{"compound": "La7YGa8O24", "space_group": "R32", "method": "HSE", "atomic volume [A^3/atom]": 11.7}